orthorhombic Pbcn (non-polar) ZrO₂ doped with Mo at a 12.5% cation-site fraction, charge balanced by cation vacancies at a 6.25% cation-site fraction, fully relaxed, single Zr₂₆Mo₄O₆₄ SQS by r2SCAN+rVV10 → mean Bader charge of Mo 2.88 e, mean Bader charge of Zr 2.69 e, mean Bader charge of O -1.27 e
dissociation of adsorbed SiH₃SiH₂SiH₂ into adsorbed SiH₃SiH₂ and SiH₂ on the Si-terminated Mo₅Si₃(110) surface by harmonic transition-state theory on RPBE//rev-vdW-DF2 (remark: a bond is so stretched that an adsorbate may be little more than its pieces) → log10 of the forward rate constant in s⁻¹ (200 °C) 6.5, log10 of the forward rate constant in s⁻¹ (300 °C) 7.6, log10 of the forward rate constant in s⁻¹ (400 °C) 8.3
Si(001)-(2×1) with all other surface sites capped by H, reaction GeH3* → GeH* + H2(g) (elimination from an adsorbed fragment; the group's H leaves with one of its own H atoms) at the two atoms of one dimer (Si-GeH3 and Si-H), 2.36 nm² surface cell by r2SCAN+rVV10 (remark: the surface rearranged as it relaxed) → H-H distance at the transition state (a bond that the reaction forms) 1.16 Å, Ge-H distance at the transition state (a bond that the reaction breaks, shorter of two) 1.66 Å, Ge-H distance at the transition state (a bond that the reaction breaks, longer of two) 1.75 Å, lower bound on the transition state's imaginary frequency 995 cm-1
NH₂-covered SiO₂(101) in the α-cristobalite phase with an areal density of 4.9 NH₂/nm², reaction N-H* + HfCl4 → N-HfCl3* + HCl, 1.63 nm² supercell by ωB97M-V//r2SCAN+rVV10 (remark: r2SCAN+rVV10 missed its lab check on barriers; the slab has a lower form; the surface is metastable, as it has a lower form) → activation barrier (from the adsorbed state) 1.32 eV, transition-state energy (relative to the separated reactants) -0.52 eV
the Rh vacancy on Al-terminated CsCl-type RhAl(111), ideal cut, lowest-energy termination by GGA-PBEsol (remark: the same calculation in r2SCAN missed its lab check on pure metals' adatoms; this ideal face wouldn't be stable in equilibrium) → migration barrier 2.54 eV, activation energy of diffusion, formation plus migration (stoichiometric crystal at 300 °C) 3.17 eV
aqueous cleavage of the Si-O bond of Si(CH3)3-OSi(OH)3 (a cluster model of a silylated oxide or low-k film) by HF with HCl, 3 extra explicit H2O, [preassociated etchant] = 1 M, direct route, no adduct by PBE0-D3(BJ)/SMD//B3LYP-D4 (remark: this method missed its lab check) → Gibbs energy barrier at 25 °C (largest rise from the reactants or any minimum reached first) 98.1 kJ/mol, log10 of the Eyring rate per bond in s⁻¹ (25 °C, 1 mol/L of preassociated etchant) -4.4
antipolar orthorhombic (Pbca) Hf0.5Zr0.5O2 with Sc on 6.25% of the cation sites and compensating vacancies on 1.56% of the O sites, clamped to the polar phase's (111) plane at 0% biaxial strain, in its own lowest orientation, one quasi-random Hf15Zr15Sc2O63 cell by HSE06 on r2SCAN+rVV10 geometries (remark: not checked against measurements) → energy relative to the polar Pca21 film -8.2 meV per formula unit
perovskite SrZrO₃ with 2 Sr replaced by Ba in a supercell of 8 formula units, single stress-free SQS cell, P21/m by r2SCAN+rVV10 (remark: not checked against measurements) → mean bond length of Ba 2.844 Å, shortest bond of Ba 2.641 Å, effective coordination number of Ba 9.6, largest displacement of Ba from its ideal site 0.08 Å, mean bond length of Sr 2.719 Å, shortest bond of Sr 2.536 Å
interstitial O in amorphous In-Ga oxide (In:Ga = 1:1), mean over sites, Fermi level at the conduction band minimum, against ½O2 by DD-PBE0 (remark: a learned potential made the glass; not checked against measurements, and a related check on crystals missed) → formation energy (charge 0) 1.10 eV, formation energy (charge -2) -1.55 eV
[Sb(C₄H₄O₆)(OH)(H₂O)](aq), seesaw, singlet, ligand bound by 1 alcohol O and 1 carboxyl O, protonated at alcohol O and carboxyl O; ligand, in any protonation state: L-tartrate by ωB97M-V/SMD//B3LYP-D4 with no outer waters → intrinsic atomic orbital charge on Sb 1.67 e, intrinsic atomic orbital charge on the L-tartrate ligand -1.32 e, intrinsic atomic orbital charge on the water ligand 0.12 e, intrinsic atomic orbital charge on the hydroxide ligand -0.47 e, intrinsic atomic orbital charge on the most positive H 0.429 e
ZnGaInO₄ [P2/m, #10], point defect Zn_{Ga}, Ga and Zn ordered in rows, charge 0, spin 1/2, about Cs symmetry, nucleus: O with 1 Ga at 1.94 Å and 3 In at 2.21 to 2.25 Å, 2.73 Å from the atom with the most spin by r2SCAN on HSE06 geometries (remark: in a test radical the isotropic part was over 25% off the all-electron value) → isotropic ¹⁷O hyperfine coupling a -0.38 MHz, axial ¹⁷O hyperfine coupling b (A∥ = a + 2b) -4.00 MHz
symmetric Σ7 (321)[1̄11] tilt grain boundary in NiAl (CsCl structure) decorated with Cl on Al sites, segregant areal density 1.09 nm^-2 by PBEsol + Landauer transport (remark: the same calculation in r2SCAN missed its lab check on pure metals' clean boundaries; may not be converged) → specific resistance added to the clean boundary's 0.135 fΩ m², specific resistance 0.845 fΩ m², mean electron reflection probability 47.0 %, Landauer conductance per area 0.5560 ×10¹⁵ S/m²